Calculations on ZrAg5 in Cmmm (on the lattice of ZrPd5) with vdW-DF3-opt2 yield a density of states within about 0.2 eV of the Fermi energy of 0.695 states/eV per atom.
With BLYP, we obtain for La2Pb3Pt in Imm2 a density of states within about 0.2 eV of the Fermi energy of 0.625 states/eV per atom.